First-principles data

- θ-Al2O3 (space group C2/m), vacancy of Al, on the Al site with 4 O neighbours at a mean 1.77 Å, net spin 3 μB at charge +2 and 2 μB at charge +1: HSE06 (remark: the same atoms are lower as another defect; the spin is unsure; from an extrapolated curve; such barriers missed their lab check, and real ones can be far lower) classical capture barrier from the configuration-coordinate curves (hole capture at charge +1) 0.30 eV, Marcus capture barrier (hole capture at charge +1) 0.32 eV
- N_O in amorphous Ga-Zn oxide (Ga:Zn = 2:1), at an O site originally bonded to Ga at 1.80 Å, Ga at 1.84 Å, Zn at 2.13 Å: HSE06 (remark: a learned potential made the glass; not checked against measurements, and a related check on crystals missed; a single hole may be bound too weakly; one site in one model; includes a lasting rearrangement of the glass) transition level below conduction band (+1/0) 1.38 eV, transition level below conduction band (0/-1) 1.34 eV, transition level above valence band (+1/0) 1.52 eV, transition level above valence band (0/-1) 1.55 eV